DFT results

RPA@r2SCAN gives wurtzite CdO [P63mc] (started as Cmc21) an energy relative to wurtzite of 0.010 meV/atom.
DFT (PBEsol) gives B1 LiBr an energy relative to wurtzite of -15.24 meV/atom.
DFT-LDA predicts that ZnS [P63/mmc] has an energy relative to wurtzite of 304.0 meV/atom.